DFT results

According to PBE, Al2Ga3ScP6 [#156] has a harmonic mean of the directional hole effective masses of 0.391 m_0.